When a neutral Ar interstitial in MgNi2IrO6 (R3) (40-atom cell, from the pure elements) is calculated with HSE06 hybrid DFT (remark: doubtful: it includes the strain energy of another functional's geometry), the formation enthalpy is 8.56 eV.
We ran HSE06 hybrid DFT on neutral v<sub>Si</sub> (5-fold site) in PtIrYSi<sub>2</sub> (P4/nmm) (supercell size: 40 atoms, reference: pure elements) (remark: doubtful: it includes the strain energy of another functional's geometry) and found that its formation enthalpy is 4.27 eV.
When neutral v<sub>Al</sub> (site 2 of 4) in Al<sub>4</sub>Pt<sub>2</sub>WTi (Pmm2) (supercell size: 32 atoms, reference: pure elements) is calculated with HSE06 hybrid DFT (remark: doubtful: it includes the strain energy of another functional's geometry), the formation enthalpy is 2.66 eV.
We ran r²SCAN+D3(BJ) on a neutral Mo vacancy (next to 3 S and 3 Se) in Ti2Mo2S5Se3 (P3m1) (36-atom cell, from the pure elements) and found that its formation enthalpy is 5.95 eV.
We ran DFT (PBEsol) on neutral v<sub>Nb</sub> in NbTa<sub>5</sub>C<sub>6</sub> (P-3m1) (supercell size: 48 atoms, reference: pure elements) and found that its formation enthalpy is 4.86 eV.
When a neutral Al vacancy (site 1 of 3) in PtAgCuAl3 (Pmm2) (24-atom cell, from the pure elements) is calculated with AM05 (remark: doubtful: it includes the strain energy of another functional's geometry), the formation enthalpy is 2.59 eV.
When neutral v<sub>Ir</sub> in In<sub>4</sub>CuIr (P4/mmm) (supercell size: 24 atoms, reference: pure elements) is calculated with DFT (PBEsol), the formation enthalpy is 0.81 eV.
When neutral Pt<sub>Hf</sub> in GaPt<sub>9</sub>Hf<sub>2</sub> (P4/mmm) (supercell size: 24 atoms, reference: pure elements) is calculated with r²SCAN+SOC, the formation enthalpy is 5.15 eV.
When neutral As<sub>i</sub> in Ga<sub>3</sub>In<sub>2</sub>As<sub>4</sub>Sb (I-4m2) (supercell size: 30 atoms, reference: pure elements) is calculated with DFT (PBEsol) (remark: doubtful), the formation enthalpy is 1.98 eV.
When neutral Ti<sub>Si</sub> (10-fold site) in TaTiSi<sub>4</sub> (F222) (supercell size: 36 atoms, reference: pure elements) is calculated with PET-OMat-S (machine-learned potential), the formation enthalpy is 0.69 eV.
We ran SevenNet-l3i5+D3(BJ) (machine-learned potential) on neutral He<sub>i</sub> in AuNaSe<sub>2</sub> (P2<sub>1</sub>/c) (supercell size: 32 atoms, reference: pure elements) and found that its formation enthalpy is 0.19 eV.
We ran r²SCAN+rVV10 on neutral Li<sub>i</sub> in Pb<sub>5</sub>S<sub>2</sub>Se<sub>2</sub>Te (Cm) (supercell size: 30 atoms, reference: pure elements) (remark: doubtful: it includes the strain energy of another functional's geometry) and found that its formation enthalpy is -0.38 eV.
When neutral v<sub>Sn</sub> (site 2 of 4) in Bi<sub>2</sub>Sn<sub>4</sub>Cu<sub>5</sub>Au (P3m1) (supercell size: 36 atoms, reference: pure elements) is calculated with HSE06 hybrid DFT (remark: doubtful: it includes the strain energy of another functional's geometry), the formation enthalpy is 1.01 eV.
When neutral H<sub>i</sub> in GaGeSb (R-3m) (supercell size: 24 atoms, reference: pure elements) is calculated with r2SCAN meta-GGA, the formation enthalpy is 1.23 eV.
When neutral v<sub>O</sub> (next to 1 Mo and 2 Nb) in MoNbO<sub>4</sub> (I-4m2) (supercell size: 30 atoms, reference: pure elements) is calculated with r²SCAN+rVV10, the formation enthalpy is 5.19 eV.
When neutral v<sub>C</sub> (next to 6 Nb) in Nb<sub>3</sub>TiC<sub>2</sub>Sn<sub>2</sub> (P3m1) (supercell size: 32 atoms, reference: pure elements) is calculated with r2SCAN meta-GGA (remark: doubtful), the formation enthalpy is 2.22 eV.
We ran AM05 on neutral v<sub>Sc</sub> in Zn<sub>2</sub>AgSc (Fm-3m) (supercell size: 32 atoms, reference: pure elements) (remark: doubtful: it includes the strain energy of another functional's geometry) and found that its formation enthalpy is 1.83 eV.
When neutral v<sub>Hf</sub> (site 1 of 2) in Hf<sub>4</sub>In<sub>2</sub>ScN<sub>7</sub> (C2/m) (supercell size: 28 atoms, reference: pure elements) is calculated with r2SCAN meta-GGA, the formation enthalpy is 1.82 eV.
When neutral v<sub>Sc</sub> in Rh<sub>3</sub>FeSc<sub>4</sub> (I4/mmm) (supercell size: 32 atoms, reference: pure elements) is calculated with TM (remark: doubtful: it includes the strain energy of another functional's geometry), the formation enthalpy is 4.45 eV.
When neutral v<sub>Ga</sub> (4-fold site) in Ga<sub>5</sub>Ba<sub>5</sub>Si (P-6m2) (supercell size: 33 atoms, reference: pure elements) is calculated with r2SCAN meta-GGA, the formation enthalpy is 1.58 eV.
When neutral As<sub>Sb</sub> (site 1 of 4) in GaIn<sub>5</sub>As<sub>2</sub>Sb<sub>4</sub> (Pm) (supercell size: 24 atoms, reference: pure elements) is calculated with HSE06 hybrid DFT (remark: doubtful: it includes the strain energy of another functional's geometry), the formation enthalpy is -0.12 eV.
We ran HSE06 hybrid DFT on neutral O<sub>i</sub> in Mo<sub>2</sub>NbVO<sub>10</sub> (P4mm) (supercell size: 28 atoms, reference: pure elements) (remark: doubtful: it includes the strain energy of another functional's geometry) and found that its formation enthalpy is -0.65 eV.
When neutral Ge<sub>Si</sub> (next to 1 Ge and 3 Sn) in ordered Sn<sub>0.25</sub>Si<sub>0.25</sub>Ge<sub>0.5</sub> (P3m1) (supercell size: 32 atoms, reference: pure elements) is calculated with PBEsol+D3(BJ) (remark: doubtful), the formation enthalpy is -0.15 eV.
We ran HSE06 hybrid DFT on neutral v<sub>La</sub> (site 1 of 3) in Ti<sub>4</sub>La<sub>3</sub>SrO<sub>12</sub> (Pmm2) (supercell size: 40 atoms, reference: pure elements) (remark: doubtful: it includes the strain energy of another functional's geometry) and found that its formation enthalpy is 1.34 eV.